DFT results

| Compound | Symmetry | Method | Result |
|---|---|---|---|
| CaY2Se4 | Cmcm | r2SCAN+rVV10 shifted to the HSE06 gap | n (E ∥ a, λ = 589 nm) 2.76; refractive index along the b axis at 589 nm 2.75; refractive index n in the crystallographic c direction at λ = 589 nm 2.67 |
| trigonal ZrHf$_{2}$Li$_{6}$N$_{6}$ | P$\bar{3}$1m | r2SCAN | heat of formation -1.34 eV per atom |
| cubic Mn$_{5}$W | F$\bar{4}$3m | r2SCAN | L* 83; CIELAB red-green coordinate a* 0.00; b* value 2; colour coordinate C* (CIELAB) 2 |
| tetragonal In$_{2}$TaTi | P4/mmm | r2SCAN | bulk modulus B$_{0}$ 117 GPa |
| triclinic C$_{8}$H$_{8}$O$_{2}$ | P$\bar{1}$ | r2SCAN+rVV10 | effective hole mass m$_{h}$ parallel to [110] 0.96 m_0; m*$_{h}$ (2° off [1$\bar{1}$0]) 22 m_0 |
| cubic caesium hexafluorocobaltate(IV) (Cs$_{2}$CoF$_{6}$) | Fm$\bar{3}$m | r2SCAN+U | effective density of states in the valence band at 300 K 4.4e+20 cm⁻³; energy separation to the next valence band of the same spin 0.00 eV; energy separation between the spin-up and spin-down valence-band maxima 0.38 eV |
| Ba2AmOsO6 | Fm-3m | r2SCAN | local magnetic moment on Am 5.04 μB; local magnetic moment on Os -1.25 μB; local magnetic moment on O -0.11 μB |
| orthorhombic PrSi$_{2}$P$_{6}$ | Cmc2$_{1}$ | r2SCAN | heat of formation -0.53 eV per atom |
| Sr3Ni4Ge4 | I-43m | r2SCAN | magnetic moment 0.17 μB/atom |
| TlGeI3 | Pnma | r2SCAN+rVV10 | conduction-band effective mass 0.36 m_0 |
| trigonal BiInSr | P3m1 | HSE06 | calculated band gap E$_{g}$ 0.27 eV |
| tetragonal ordered CaMg$_{0.5}$Zn$_{1.5}$Ge$_{2}$ | P$\bar{4}$m2 | r2SCAN | mean Bader effective charge Q$_{B}$ of Ca 1.42 e; mean Bader effective charge Q$_{B}$ of Mg 1.56 e; mean Bader effective charge Q$_{B}$ of Zn -0.01 e; mean Bader effective charge Q$_{B}$ of Ge -1.09 e |